| Formula | Space group | Case | Theory | Remark | Result | experiment |
|---|---|---|---|---|---|---|
| Sn3Ge3Se3STe2 | Cm | - | PBEsol | - | density ρ 6.036 g cm⁻³; average nearest-neighbour interatomic distance 2.746 angstrom; a 18.20 angstrom; b lattice parameter 4.116 angstrom; unit-cell edge length c 8.317 angstrom; angle β between the conventional lattice vectors a and c 104.1 ° | - |
| Hf4Sb2AsP | P-3m1 | neutral As self-interstitial (As_{i}), calculated in a cell of 32 atoms | v2-sregTM | - | mean density of states in a window of roughly ±0.4 eV centred on EF 0.340 states/eV per atom | - |
| Nb2C | P-3m1 | Sr substituting for Nb, 1 in 18 | PBEsol | - | substitution energy E_sub 4.40 eV | - |
| Cu4Si2TeSe5 | P1 | - | LDA | doubtful: it includes the strain energy of another functional's geometry | E_mix (ref. Cu2SiSe3 and Cu2SiTe3, both Cc) 15.03 meV atom⁻¹ | - |
| HfTiP | P31m | neutral P vacancy (VP) (next to 3 Hf and 6 Ti), 27-atom supercell, elemental reference states | HSE06 | doubtful: it includes the strain energy of another functional's geometry | ΔEf 4.39 eV | - |
| RhAsS | Pca2_1 | Ru substitutional on Rh (RuRh), 1 in every 8 substituted | PET-OMat-S+D3(BJ) (machine-learned potential) | - | substitution energy E_sub 0.61 eV | - |
| Hf2Ni2Ga | P4/mbm | (101) surface, 11.8 Å film | PBEsol | - | workfunction 3.67 eV | - |
| SiO2 | P2_12_12_1 | Be substitutional on Si (BeSi) (site 2 of 2), x_Be = 12.5% | r2SCAN+rVV10 | - | calculated largest gap near EF 5.030 eV; calculated HOMO-LUMO gap 0.298 eV | undoped SiO2 (amorphous): band gap 8.9 eV (approximate) |
| LaNi2In | P6_3/mmc | - | r2SCAN | - | a 4.451 angstrom; unit-cell edge length c 9.356 angstrom; density ρ 7.679 g cm⁻³; average nearest-neighbour interatomic distance 2.645 angstrom; shortest interatomic distance 2.605 angstrom | - |
| Ba3IrO6 | - | film with its surfaces parallel to the (010) planes, thickness ≈ 12 Å, indices referred to the ordered cell, Se substituted for the outermost O | PBEsol | - | average nearest-neighbour interatomic distance 2.181 angstrom; vertical height h between the lowest and highest atoms 13.23 angstrom; shortest interatomic distance between a substituted site and the remainder of the film 2.500 angstrom | - |
| Hf2Zr2Ta3NbSn4 | C2 | - | r2SCAN | - | Nb–neighbour distance averaged over the 8 closest atoms 2.902 angstrom; Ta–neighbour distance averaged over the 8 closest atoms 2.900 angstrom | - |
| BaCaCdAs2 | Cmc21 | La substituting for Ba, 1 in 6 | vdW-DF-C09 | doubtful: it includes the strain energy of another functional's geometry | substitution energy E_sub 0.74 eV | - |
| Hf3Zr6N | Cmc21 | (110) surface, 8.3 Å film | optB88-vdW | - | workfunction 3.92 eV | - |
| LiHTe | Pmc2_1 | (110) slab, 7.4-Å-thick slab | LDA | - | ionization potential (IP) 5.23 eV | - |
| In2AlGa2P3S3 | Pmm2 | - | PET-MAD-S 1.6 (machine-learned potential) | - | bulk elastic modulus 49 GPa | - |
| NaMn3O6 | C2/m | - | r2SCAN | - | a 4.901 angstrom; b lattice parameter 8.477 angstrom; unit-cell edge length c 5.874 angstrom; density ρ 4.020 g cm⁻³; average nearest-neighbour interatomic distance 1.960 angstrom; angle β between the conventional lattice vectors a and c 106.1 ° | - |